Calculated properties

| Formula | Space group | System | Functional | Remark | Substitutional energy [eV] |
|---|---|---|---|---|---|
| SrCaMnSe3 | Cmcm | I substituting for Se (6-fold site), 1 in 18 | PET-OMat-S (machine-learned potential) | not the ground state | 1.30 |
| ScIn2AlO6 | C2/m | As_O (3-fold site), 1 out of 24 | TM | doubtful: it includes the strain energy of another functional's geometry | 6.35 |
| Fe2ZnAl | I4/mmm | Sn_Zn, 1 out of 9 | r2SCAN | doubtful: it includes the strain energy of another functional's geometry | 1.34 |
| Y4ScAs5 | I4/m | Hf_Sc, 1 out of 4 | LDA | doubtful: it includes the strain energy of another functional's geometry | 0.55 |
| Ba4Ta2O9 | P63/m | H substituting for O (5-fold site), 1 in 18 | PBEsol | - | 5.21 |
| cubic Laves phase NbCo2 | - | Cr_Co, 1 out of 16 | HSE06 | doubtful: it includes the strain energy of another functional's geometry | 0.19 |
| TiVFeCo | F-43m | Zr substituting for Ti, 1 in 8 | r2SCAN+rVV10 | doubtful | 0.81 |
| Nb14MoRh | P4/mmm | Ta_Nb (site 1 of 5), 1 out of 28 | PBEsol | - | -0.04 |